Simulation summary

- YbGd2In3 (space group P-3m1): AM05+U (remark: doubtful: it includes the strain energy of another functional's geometry) energy relative to the composition-weighted average of YbIn and GdIn in their Pm-3m forms 4.990 meV/atom